First-principles data

uncoated beta-Ga2O3(010), ordered monolayer of the phosphonic acid C6H7O3P (R-PO(OH)2 → RPO3H* + H*, R = phenyl, H* on a surface anion)
functional: r2SCAN+rVV10 on rev-vdW-DF2 geometries
remark: this kind of calculation missed its lab check; at one density or more, protons moved, so the layer isn't quite the equation's product; at one density or more, includes a rearrangement of the surface
packing density with the lowest energy per molecule (out of 1.46, 2.91 and 4.37): 1.46 molecules/nm²

CHNH adsorbed on Al-terminated Ni2Al3(10-11)
functional: rev-vdW-DF2
shortest bond from adsorbate C to surface Al: 2.00 Å
shortest bond from adsorbate N to surface Al: 1.94 Å
C-H bond length within the adsorbate: 1.10 Å
C-N bond length within the adsorbate: 1.50 Å
N-H bond length within the adsorbate: 1.03 Å

Ge(110), with one H on each top Ge atom, after replacing 6.6 H per nm² by Cl, removal of one surface atom as GeCl4(g), 1.36 nm² cell
functional: rev-vdW-DF2//r2SCAN+rVV10
remark: not checked against measurements; an upper bound
removal energy (at the easiest site found, with any ligands taken from the surface): 2.30 eV

gallium(III) nitride, boron–manganese complex (B_Ga–Mn_Ga), charge 0, spin 2, about C1 symmetry, nucleus: B with 4 N at 1.62 to 1.68 Å, part of the defect, 3.14 Å from the atom with the most spin
functional: HSE
quadrupole coupling eQVzz/h of ¹¹B: -0.24 MHz
field-gradient asymmetry η: 0.70
net spin on the atom (in its Voronoi cell): 0.013 electrons
net s spin on the atom (in its PAW sphere): 0.003 electrons
net p spin on the atom (in its PAW sphere): 0.007 electrons

c-indium(III) oxide, interstitial nitrogen atom (N_i), charge +2, spin 1/2, about C1 symmetry, nucleus: O with 1 N at 1.34 Å and 2 In at 2.21 to 2.27 Å, 1.34 Å from the atom with the most spin
functional: r2SCAN on HSE06 geometries
remark: in a test radical the isotropic part was over 25% off the all-electron value
isotropic ¹⁷O hyperfine coupling a: -23.5 MHz
axial ¹⁷O hyperfine coupling b (A∥ = a + 2b): -26.3 MHz

freestanding ZrO2 membrane with (111) faces and 3 cation layers, derived from the centrosymmetric Pbcn polymorph, Miller indices referred to a 5.0 × 5.6 × 5.2 Å cell, clean surface
functional: r2SCAN+rVV10
remark: not checked against measurements; the Pbcn crystal isn't quite a minimum; it may have no barrier to the lower form; only metastable
polar displacement of the cations relative to the anions in the film's middle (in-plane magnitude): 0.147 Å
polar displacement of the cations relative to the anions in the film's middle (out-of-plane magnitude): 0.031 Å

MgZn7Se8 [No. 216], antimony at the selenium position (Sb_Se), site 16e of an ordered alloy, 4 Zn neighbours, ⟨d⟩ = 2.47 Å
functional: r²SCAN
distance from the Sb atom to its nearest neighbour, Zn (charge +1): 2.57 Å
displacement of the Sb atom from the lattice site (charge +1): 0.06 Å
distance from the Sb atom to its nearest neighbour, Zn (charge 0): 2.54 Å
displacement of the Sb atom from the lattice site (charge 0): 0.03 Å
distance from the Sb atom to its nearest neighbour, Zn (charge -1): 2.51 Å
displacement of the Sb atom from the lattice site (charge -1): 0.01 Å

CdF2(111) facet, reaction CdCl* + F* + HCl(g) → CdCl2* + HF(g) at a top Cd atom (originally bonded to 7 F), cell area 1.50 nm²
functional: ωB97M-V//r2SCAN+rVV10
remark: not checked against measurements
reaction energy of the ligand's uptake: -0.72 eV

amorphous InGaZnO4 with a surface OH density of 6.9 nm⁻², C atom (bonded to 2 H, N and C; one of 4 alike) of intact adsorbed Hf(NEtMe)4, adsorbate coverage of 0.43 per nm²
functional: PBEsol ΔSCF on r2SCAN+rVV10 geometries
remark: not checked against measurements; one small patch, and a learned potential made the glass; the surface is metastable, as it has a lower form; at best metastable, as a reacted form is lower
core-level C 1s binding-energy shift (relative to C bonded to 2 H, N and C in gaseous Hf(NEtMe)4): -0.64 eV

AlCl on AlCl-precovered (4.9 nm⁻²) Al/Rh-terminated RhAl(110), A = 1.01 nm²
functional: rev-vdW-DF2
net Bader charge on the adsorbate: 0.95 e
work function change on adsorption: -0.52 eV
highest harmonic wavenumber of the adsorbate: 546 cm-1

bare tetragonal SrTiO3(001), TiO2-ended, ordered monolayer of the carboxylic acid C5H10O2 (R-COOH → RCOO* + H*, R = butyl, H* on a surface anion)
functional: optB88-vdW on rev-vdW-DF2 geometries
remark: this kind of calculation missed its lab check
packing density with the lowest energy per molecule (out of 3.3 and 4.95): 3.30 molecules/nm²

Se-site-doped 2H-MoSe2 (P63/mmc) with an atomic ratio Sb/(Se + Sb) of 1% (3.2×10²⁰ cm⁻³), layered crystal in bulk form, neutral dopant superlattice, r2SCAN+rVV10 cell parameters of the undoped host, SOC excluded
functional: LAK on r2SCAN+rVV10 geometries
remark: not checked against measurements
Fermi level below the valence band edge (undoped host with as many holes in rigid bands): 0.182 eV
density of states at the Fermi level (undoped host with as many holes in rigid bands): 2.7e+21 per eV per cm³

monoclinic HfO2 [P21/c], Ba on Hf's site next to a vacancy of O, charge -3, spin 1/2, on the O site with 3 Hf at a mean 2.08 Å, about C1 symmetry, nucleus: O with 4 Hf at 2.13 to 2.23 Å, 5.32 Å from the atom with the most spin
functional: HSE
net p spin on the atom (in its PAW sphere): 0.003 electrons

amorphous HfAl2O5 network, one Kr atom, at one cell's bottleneck, in a ring of 4 Al, 2 Hf and 6 O atoms, centred 1.54 Å from the nearest atom of the undisturbed glass, closest contact Kr to O 2.54 Å, at the transition state
functional: r2SCAN+rVV10
remark: a learned potential made the glass; bonds of the glass change; a lower path may be missing
harmonic wavenumber of the guest with the glass held still (highest mode): 230 cm-1
harmonic wavenumber of the guest with the glass held still (2nd highest mode): 180 cm-1

the reaction Ti(N(CH3)2)2Cl2* → Ti(CH3NCH2)(N(CH3)2)Cl2* + H* on Al-terminated Al3Ti(110) precovered with 5.0 C2H5 per nm², 1.4 nm² cell
functional: harmonic transition-state theory on RPBE//rev-vdW-DF2
remark: the barrier may be too high, as the path starts above the reactants' lowest state; the program warned about an electronic state; the layer rearranges into a higher form than its reference, and a lower one may exist; may be too fast, as any rise to the separated fragments isn't counted; the reactant is unbound in this method, so this means little
log10 of the forward rate constant in s⁻¹ (200 °C): -14.4
log10 of the forward rate constant in s⁻¹ (300 °C): -9.5
log10 of the forward rate constant in s⁻¹ (400 °C): -6.0

low quartz (silicon dioxide), phosphorus–phosphorus complex (P_Si–P_Si), total magnetic moment 0 μB for q = +2 and 1 μB for q = +1
functional: DD-r2SCAN
remark: one charge is never the lowest (negative U); the pair isn't bound at some charges; such values missed their lab check
relaxation energy (charge +2, from the geometry of charge +1): 4.16 eV

amorphous In-Ga-Zn oxide (In:Ga:Zn = 3:1:1), Zn atom (bonded to 4 O; 3.02 Å from the defect) at interstitial H (charge -1; as H on metal; nearest metals Zn at 1.6 Å, In at 1.9 Å, In at 2.3 Å, Zn at 3.0 Å and Zn at 3.5 Å)
functional: LAK on r2SCAN geometries
remark: such values missed their lab check; a learned potential made the glass; usually not the lowest form at this charge
quadrupole coupling C_Q of ⁶⁷Zn: -13.3 MHz

second transition state in the aqueous oxidation of the Si-Ge bond of Si(GeH3)2(OH)-GeH3 (a cluster model of SiGe) by H2O2 with HF, 3 further explicit waters, etchant at 1 mol/L, its parts already together, multistep oxidation; at this point: Ge-O forms, Si-Ge breaks, O-O breaks and 4 H transfers
functional: ωB97M-V/SMD//B3LYP-D4
remark: a structure keeps a stray imaginary mode
Si-Ge Wiberg bond order (bond to the leaving group): 0.65
intrinsic atomic orbital charge on the central Si: 0.80 e
intrinsic atomic orbital charge on the leaving Ge: 0.13 e

amorphous In-Ga-Zn-O (In:Ga:Zn = 1:2:1), In atom (bonded to 5 O; to 6 O without the defect; 2.31 Å from the defect) at an O vacancy holding one H (charge -1; as H on metal; the missing O was bonded to 2 In and 1 Ga; nearest metals Zn at 1.6 Å, Ga at 1.7 Å, In at 2.3 Å, In at 2.5 Å and In at 3.7 Å)
functional: r²SCAN
remark: not checked against measurements; a learned potential made the glass; metals trap two of the electrons, and in HSE06 such forms are almost never as stable as charge +1; without the cell's charged background, about 0.2 eV higher per unit of positive charge; with the core hole its sign may differ
initial-state In 1s binding-energy shift (relative to its element's mean in the defect-free film): 0.30 eV
initial-state In 1s binding-energy shift (relative to the same atom without the defect): 0.43 eV

amorphous gallium zinc oxide with an atomic Ga:Zn ratio of 5:1, O atom (bonded to 2 Ga and 1 Zn; 2.88 Å from the defect) (the lower in shift of 2 such) at an O vacancy with one H 4.0 Å away (charge +1; as H on metal; the missing O was bonded to 3 Ga; the metals nearest to the vacant site are Ga at 1.7 Å, Ga at 2.1 Å, Ga at 2.4 Å, Ga at 3.0 Å and Ga at 3.4 Å)
functional: r²SCAN
remark: not checked against measurements; a learned potential made the glass; includes a lasting rearrangement of the glass; without the cell's charged background, about 0.2 eV higher per unit of positive charge; with the core hole its sign may differ
initial-state O 1s binding-energy shift (relative to its element's mean in the defect-free film): -0.42 eV
initial-state O 1s binding-energy shift (relative to the same atom without the defect): -0.10 eV

reaction ZrCp2Cl2* + AlI2* → ZrCp2Cl* + AlClI2* on Al-terminated D023-ZrAl3(110)
functional: harmonic transition-state theory on RPBE//rev-vdW-DF2
remark: a lower minimum lies just before the saddle
log10 of the forward rate constant in s⁻¹ (200 °C, per site at unit coverages): 6.6
log10 of the forward rate constant in s⁻¹ (300 °C, per site at unit coverages): 7.6
log10 of the forward rate constant in s⁻¹ (400 °C, per site at unit coverages): 8.2

amorphous Si2N2O with 1.7 × 10¹⁴ NH2/cm², 3.4 × 10¹⁴ OH/cm² and 3.4 × 10¹⁴ NH/cm², etch step (*N)(*O)2Si(NH2) + HF(g) + H2O(g) → (*O)2SiF(NH2) + *NH + H2O(g) (HF breaking the Si-N back bond, with H2O as the proton's relay), at the silicon atom that originally has 1.63 and 1.64 Å Si-O bonds and 1.71 and 1.72 Å Si-N bonds, losing the 1.72 Å bond, 1.18 nm² per cell
functional: RPBE//r2SCAN+rVV10
remark: not checked against measurements; one patch of a glass that a learned potential made; one site of one small amorphous model; the surface is metastable, as it has a lower form
co-adsorption energy of both molecules before reaction (negative if bound): -0.90 eV

amorphous HfSiO4 network, reaction Si-O + CH3OH → Si-OCH3 + H-O of one molecule with one Si-O bond, in the product state after cleavage of one typical Si–O bond (length 1.62 Å, Si–O–Si angle 133°, Si center bound to 4 O, departing O to 2 Si)
functional: r2SCAN+rVV10
remark: a learned potential made the glass; other bonds change too
Bader charge of the attacked Si: 3.24 e
Bader charge of the leaving O: -1.47 e
Bader charge of the molecule's O: -1.40 e
Bader charge of the transferred H: 0.67 e

bare Mo(110), band of the bend of CH bonded to two C and Co (mixed with the C-C stretch of CH bonded to two C and Co; the 4th highest in wavenumber of 6 such; 2 modes per cell) at the reacting site after the step CoCp(CO)2 → Co(C5H5)(CO)* + CO*, 1.1 nm² cell
functional: rev-vdW-DF2
remark: not checked against measurements; the product may have lower forms
infrared intensity (per cell, field normal to the surface): 0.7 km/mol